{"compound": "oxygen adlayer on a Pt(111) slab strained by +1.5%", "method": "BEEF-vdW (Quantum ESPRESSO)", "E_ads(O) at 1/4 ML [eV]": -1.19, "E_ads(O) from 1/4 to 1/2 ML [eV]": -0.719, "oxygen adsorption energy for the coverage step from 1/2 to 1 ML [eV]": 0.228, "work function shift at 1/4 ML coverage [eV]": 0.23}
{"compound": "oxygen on Re_ML/Pt/Au(111)", "method": "r²SCAN (VASP, free layers: 2, layers: 4)", "E_ads(O) at 1/4 ML [eV]": -4.14, "E_ads(O) from 1/4 to 1/2 ML [eV]": -3.94, "oxygen adsorption energy for the coverage step from 1/2 to 1 ML [eV]": -3.36, "ν⊥(O) at 1/4 ML [cm^-1]": 472}
{"compound": "oxygen on a monolayer of Ir on Rh on Ir(111) at +1% strain", "method": "PET-MAD (a learned potential)", "E_ads(O) at 1/4 ML [eV]": -3.07, "E_ads(O) from 1/4 to 1/2 ML [eV]": -2.35, "oxygen adsorption energy for the coverage step from 1/2 to 1 ML [eV]": -1.05, "ν⊥(O) at 1/4 ML [cm^-1]": 497}
{"compound": "adsorbed oxygen on a single-layer Tc skin on Ir(111)", "method": "BEEF-vdW (Quantum ESPRESSO)", "E_ads(O) at 1/4 ML [eV]": -3.43, "E_ads(O) from 1/4 to 1/2 ML [eV]": -3.20, "oxygen adsorption energy for the coverage step from 1/2 to 1 ML [eV]": -2.81, "work function shift at 1/4 ML coverage [eV]": 0.30, "ν⊥(O) at 1/4 ML [cm^-1]": 487}
{"compound": "+1%-strained V(1 ML)/Pt(111) surface with adsorbed oxygen", "method": "r²SCAN (our DFT code, free layers: 2, layers: 4, spin orbit: False)", "E_ads(O) at 1/4 ML [eV]": -6.08, "work function shift at 1/4 ML coverage [eV]": 0.05}
{"compound": "oxygen on a monolayer of Ir on Pt on Ir(111)", "method": "PET-MAD (a learned potential)", "E_ads(O) at 1/4 ML [eV]": -3.27, "E_ads(O) from 1/4 to 1/2 ML [eV]": -2.67, "oxygen adsorption energy for the coverage step from 1/2 to 1 ML [eV]": -1.06, "ν⊥(O) at 1/4 ML [cm^-1]": 533}
{"compound": "oxygen on Sc(0001)", "method": "r²SCAN (our DFT code, free layers: 2, k points: 12, layers: 4)", "E_ads(O) at 1/4 ML [eV]": -6.84, "E_ads(O) from 1/4 to 1/2 ML [eV]": -6.78, "oxygen adsorption energy for the coverage step from 1/2 to 1 ML [eV]": -6.71, "work function shift at 1/4 ML coverage [eV]": -0.04}
{"compound": "oxygen on a monolayer of Al on Os on Pd(111)", "method": "HSE06 (our DFT code)", "E_ads(O) at 1/4 ML [eV]": -4.56, "E_ads(O) from 1/4 to 1/2 ML [eV]": -4.63, "work function shift at 1/4 ML coverage [eV]": 0.40}
{"compound": "O* on -1.3%-strained Pt_ML/Ru/Pt(111)", "method": "PET-MAD (a learned potential)", "E_ads(O) at 1/4 ML [eV]": -1.68, "E_ads(O) from 1/4 to 1/2 ML [eV]": -1.02, "oxygen adsorption energy for the coverage step from 1/2 to 1 ML [eV]": 0.0105, "ν⊥(O) at 1/4 ML [cm^-1]": 421}
{"compound": "atomic oxygen on the V monolayer supported on Rh/Ir(111) at a strain of +1%", "method": "the mean of r²SCAN and BEEF-vdW", "E_ads(O) at 1/4 ML [eV]": -5.85, "work function shift at 1/4 ML coverage [eV]": -0.12, "energy change on swapping the surface and subsurface layers under oxygen [eV atom⁻¹]": 0.73}
{"compound": "oxygen on Nb(110) at +3% strain", "method": "BEEF-vdW (VASP, free layers: 2, k points: 12, layers: 4)", "E_ads(O) at 1/4 ML [eV]": -4.75, "work function shift at 1/4 ML coverage [eV]": -0.02, "ν⊥(O) at 1/4 ML [cm^-1]": 448}
{"compound": "oxygen adlayer on a V(110) slab strained by +5%", "method": "BEEF-vdW (Quantum ESPRESSO, free layers: 2, layers: 4)", "E_ads(O) at 1/4 ML [eV]": -5.15, "work function shift at 1/4 ML coverage [eV]": 0.03}